First-principles data

- Ni-Pt-Ga compound Ni2PtGa (P4/mmm, tetragonal): r²SCAN magnetic moment 0.24 μ_B/atom